[DFT-r2SCAN] amorphous In-Ga oxide (In:Ga = 2:1), In atom (bonded to 6 O; 3.02 Å from the defect) at interstitial H (charge -1; as H on metal; nearest metals In at 1.8 Å, In at 1.9 Å, In at 2.9 Å, In at 3.0 Å and Ga at 3.7 Å) (remark: not checked against measurements; a learned potential made the glass; usually not the lowest form at this charge; without the cell's charged background, about 0.2 eV higher per unit of positive charge; with the core hole its sign may differ): initial-state indium 1s core-electron binding energy minus its mean value in the film without defects = -0.68 eV, initial-state chemical shift of the In 1s XPS binding energy from the same atom's defect-free value = -0.17 eV
[DFT-r2SCAN] amorphous In-Zn-O with In:Zn = 2:1, In atom (bonded to 5 O; 2.61 Å from the defect) at interstitial H (charge +1; as a hydroxyl; nearest metals In at 2.6 Å, In at 2.7 Å, In at 2.7 Å, Zn at 2.8 Å and In at 2.9 Å) (remark: not checked against measurements; a learned potential made the glass; includes a lasting rearrangement of the glass; without the cell's charged background, about 0.2 eV higher per unit of positive charge; with the core hole its sign may differ): initial-state indium 1s core-electron binding energy minus its mean value in the film without defects = 0.11 eV, initial-state chemical shift of the In 1s XPS binding energy from the same atom's defect-free value = -0.04 eV
[DFT-r2SCAN] amorphous In-Zn-O with In:Zn = 5:1, In atom (bonded to 5 O; to 6 O without the defect; 2.49 Å from the defect) at an O vacancy (charge 0; the missing O was bonded to 4 In; nearest metals In at 1.9 Å, In at 2.3 Å, In at 2.5 Å, In at 2.7 Å and Zn at 3.1 Å) (remark: not checked against measurements; a learned potential made the glass; it may ionize in a larger cell; with the core hole its sign may differ): initial-state indium 1s core-electron binding energy minus its mean value in the film without defects = 0.35 eV, initial-state chemical shift of the In 1s XPS binding energy from the same atom's defect-free value = 0.34 eV
[DFT-r2SCAN] non-crystalline In–Ga–Zn oxide with [In]:[Ga]:[Zn] = 4:1:1, In atom (bonded to 6 O; 2.92 Å from the defect) at two interstitial H from a split H2 (charge 0; as one H on metal and a hydroxyl; the metals nearest to either H are In at 1.8 Å, In at 2.6 Å, In at 2.6 Å, In at 2.6 Å and In at 2.7 Å) (remark: not checked against measurements; a learned potential made the glass; with the core hole its sign may differ): initial-state indium 1s core-electron binding energy minus its mean value in the film without defects = -0.10 eV, initial-state chemical shift of the In 1s XPS binding energy from the same atom's defect-free value = 0.01 eV
[DFT-r2SCAN] amorphous InGaZnO4 (cooled at 3 K/ps), In atom (neighbours O at 2.01, 2.02, 2.12, 2.33 and 2.43 Å; nearest metal In at 3.14 Å; 3.89 Å from the defect) at interstitial H (charge +1; as a hydroxyl; nearest metals Ga at 2.3 Å, Ga at 2.6 Å, In at 2.8 Å, Zn at 2.9 Å and In at 3.0 Å) (remark: not checked against measurements; a learned potential made the glass; includes a lasting rearrangement of the glass; without the cell's charged background, about 0.2 eV higher per unit of positive charge; with the core hole its sign may differ): initial-state indium 1s core-electron binding energy minus its mean value in the film without defects = -0.01 eV, initial-state chemical shift of the In 1s XPS binding energy from the same atom's defect-free value = 0.49 eV
[DFT-r2SCAN] non-crystalline In–Ga–Zn oxide with [In]:[Ga]:[Zn] = 2:3:1, In atom (bonded to 6 O; 2.92 Å from the defect) at interstitial H (charge +1; as a hydroxyl; nearest metals Ga at 2.3 Å, In at 2.6 Å, In at 2.7 Å, In at 2.9 Å and In at 2.9 Å) (remark: not checked against measurements; a learned potential made the glass; without the cell's charged background, about 0.2 eV higher per unit of positive charge; with the core hole its sign may differ): initial-state indium 1s core-electron binding energy minus its mean value in the film without defects = -0.12 eV, initial-state chemical shift of the In 1s XPS binding energy from the same atom's defect-free value = 0.12 eV
[DFT-r2SCAN] non-crystalline In–Ga–Zn oxide with [In]:[Ga]:[Zn] = 5:1:6, In atom (with a share of the trapped electrons; neighbours O at 2.18, 2.18, 2.20, 2.20 and 2.47 Å; nearest metal In at 2.89 Å; 1.91 Å from the defect) at an O vacancy (charge 0; the missing O was bonded to 2 In and 2 Zn; nearest metals In at 1.6 Å, In at 1.9 Å, Zn at 2.3 Å, Zn at 2.7 Å and Zn at 2.9 Å) (remark: not checked against measurements; a learned potential made the glass; with the core hole its sign may differ): initial-state indium 1s core-electron binding energy minus its mean value in the film without defects = 0.38 eV, initial-state chemical shift of the In 1s XPS binding energy from the same atom's defect-free value = 0.21 eV